Simulation summary

6H-zinc monosulfide, (0001)-plane biaxial strain: -3%; PBE; electron effective mass m*: 0.18 m_0; vs expt.: unstrained ZnS (phase not stated): electron mass = 0.28 m_e (300 K)
ZnNiSi2O6 [#15]; PBE (remark: doubtful); electron effective mass m*: 3.93 m_0
In5Ga3Se5S3 [#6]; r²SCAN+D3(BJ); electron effective mass m*: 0.16 m_0
YSc2InN4 [#47], (100)-plane biaxial strain: +1%; PBEsol; electron effective mass m*: 0.27 m_0
Mg5ZnO6 [#12], +2% biaxial strain in (001), no Poisson relaxation; AM05; electron effective mass m*: 0.30 m_0
Ca3SiS [P3m1]; r²SCAN; electron effective mass m*: 0.54 m_0
GaAlN2 [#156], (0001)-plane biaxial strain: +1%; PBE+D3(BJ); electron effective mass m*: 0.23 m_0
SiGe [#8]; PBE; electron effective mass m*: 0.28 m_0
Cs2SnBrClI4 [I4mm]; PBEsol (remark: doubtful: the gap is so narrow that the bands may be inverted); electron effective mass m*: 0.25 m_0
Ga6P4SbAs [#6]; PBEsol; electron effective mass m*: 0.08 m_0
GeBiSbTe4 [#160]; LDA (remark: doubtful: the gap is so narrow that the bands may be inverted); electron effective mass m*: 0.12 m_0
Ge3Si3N8 [#5]; RPBE+D3; electron effective mass m*: 0.37 m_0
Al4P3As [#121], +1% biaxial strain in (001), no Poisson relaxation; LDA (remark: doubtful); electron effective mass m*: 0.31 m_0
SnHfS4 [#156], in the SnPtS4 lattice; GLLB-SC; electron effective mass m*: 0.58 m_0
W4SSe7 [P3m1], -2% uniaxial strain along [11-20]; PBE+D3(BJ) (remark: doubtful); electron effective mass m*: 0.48 m_0
ScAl4GaN6 [#156]; r²SCAN+rVV10; electron effective mass m*: 1.02 m_0